First-principles data

CdNiGa$_4$O$_8$ (R3m, No. 160) by r²SCAN+U shifted to the HSE06 gap → RI at 589 nm (polarization ⊥ c) 1.99, refractive index at 589 nm for light polarized along c 2.00
ScNiPt$_4$Ga$_2$ (P4/mmm, No. 123) by r²SCAN → size of the spin moment per nickel atom with spin-orbit interaction included 0.09 Bohr magnetons, net μ$_{spin}$ (SOC) 0.09 μB per formula unit
lithium hypomanganate (Pmn2$_1$, No. 31) by r²SCAN+U → electron effective mass m* 3.40 m_e
AuHf$_4$S$_8$ (F$\bar{4}$3m, No. 216) by r²SCAN → free-carrier plasma energy without interband screening 2.42 eV, lowest plasmon energy 0.83 eV, transparency window width above the plasmon energy 0.47 eV, solar absorptance at zero transmittance 71 %, VLT (10 nm film) 57 %, average interband ε₂ between 800 and 2500 nm 0.75
Nb$_3$Fe$_8$Zn (R3m, No. 160) by r²SCAN (remark: metallic, and in good metals electrons carry most of the heat) → B/G 1.72, longitudinal wave speed c$_L$ 5.82 km s⁻¹, sound velocity v$_T$ (shear mode) 3.33 km s⁻¹, mean sound speed 3.70 km s⁻¹, Debye temperature θ$_D$ 465 K, κ$_L$,min 1.2 W/(m K)
ordered Ba$_{0.5}$Ca$_{0.5}$ZnIn (P$\bar{3}$m1, No. 164) by r²SCAN → imaginary part of the interband dielectric function at 3 eV 11, imaginary part of the interband dielectric function at 5 eV 4.0
La4PS3 (Pm-3m) by r²SCAN+rVV10 → wavelength of the reflectance dip 600 nm, reflectivity at the dip 11 %
magnesium dibromide (R$\bar{3}$m, No. 166) by r²SCAN+rVV10 shifted to the HSE06 gap → refractive index n (λ → ∞) 1.84, optical permittivity ε$_{opt}$ 3.38, n at 589 nm 1.87, optical anisotropy Δn in the long-wavelength limit 0.025, birefringence Δn at 589 nm 0.028, Abbe number V$_d$ 38
platinum monogermanide (C2/m, No. 12) by r²SCAN → 450 nm reflectance 53 %, 550 nm reflectance 52 %, 633 nm reflectance 50 %, 650 nm reflectance 50 %
C$_{14}$H$_{13}$IN$_2$O$_5$ (Cc, No. 9) by r²SCAN+rVV10 → formation energy -0.23 eV atom⁻¹
Sr2RhIrSn4 (Amm2) by r²SCAN → Sn 5p orbital occupancy per atom 2.9, mean energy of the filled tin 5p states measured from the Fermi level -2.92 eV
TiCuGa (Immm, No. 71) by r²SCAN → formation energy -0.34 eV atom⁻¹
ScPSe (P4/nmm) by r²SCAN → mean Sc Bader volume 10.3 Å³, mean P Bader volume 18.9 Å³, mean Se Bader volume 25.6 Å³
MgIr$_2$Sn (P4/mmm, No. 123) by r²SCAN → cell volume per atom 15.8 A^3/atom
Ag$_5$Si$_2$Te$_7$ (Cc, No. 9) by r²SCAN+rVV10 → minimum silicon–tellurium bond distance d$_{min}$ 2.50 angstrom, minimum silver–tellurium bond distance d$_{min}$ 2.71 angstrom
Sc$_4$CoAl$_3$ (P4/mmm, No. 123) by r²SCAN → free-carrier plasma energy without interband screening 3.25 eV, smallest eigenvalue of the unscreened plasma frequency tensor 2.64 eV, lowest plasmon energy 14.45 eV, solar absorptance at zero transmittance 46 %, VLT (10 nm film) 19 %, hyperbolic spectral bandwidth Δ(ħω) 0.00 eV
KSrBiHfO$_6$ (F$\bar{4}$3m, No. 216) by r²SCAN → hull distance 22 meV per atom, E$_{coh}$ 5.28 eV atom⁻¹, ρ 7.17 g/cc, DFT+SOC formation energy -2.399 eV atom⁻¹
Ca2InGa2 (C2/m) by r²SCAN → volume-normalised absorption cross-section of a small spherical particle in water over 400–700 nm 14 μm²/μm³, volume-normalised absorption cross-section of a small spherical particle in water over 700–1350 nm 4.7 μm²/μm³
VMnFeGe (F$\bar{4}$3m, No. 216) by HSE → computed direct gap E$_g$^dir 1.33 eV, computed band gap including spin-orbit coupling 0.74 eV, computed lowest direct energy gap with spin–orbit effects 1.31 eV
Cd$_2$GaSbO$_6$ (R3, No. 146) by HSE → computed E$_g$ 2.74 eV
Nb$_3$MoSe$_8$ (Pm, No. 6) by r²SCAN+rVV10 → formation energy -0.93 eV atom⁻¹
KSb2O4(PO4) (C2/c) by r²SCAN shifted to the HSE06 gap → n (λ = 589 nm, E at 19° to a) 1.73, refractive index at 589 nm at 13° to the c axis 1.74, n (E ∥ b, λ = 589 nm) 1.74
NaCrCl$_4$ (C2/c, No. 15) by r²SCAN+U+rVV10 → EFG tensor eigenvalue V$_{zz}$ for Na -0.72 ×10²¹ V/m², sodium electric field gradient (EFG) asymmetry parameter 0.57, magnitude of C$_Q$(Na) 1.81 MHz, position of the highest-frequency peak in the sodium NQR spectrum 0.951 MHz, EFG tensor eigenvalue V$_{zz}$ for Cr 1.32 ×10²¹ V/m², chromium electric field gradient (EFG) asymmetry parameter 0.02
C$_{17}$H$_{20}$N$_2$O (P1, No. 1) by r²SCAN+rVV10 → hole effective mass m$_h$* at 12° from [010] 7.7 m_e, hole effective mass along a direction 18° from [011] 29 m_e, hole effective mass at 9° from the normal to the bc plane 36 m_e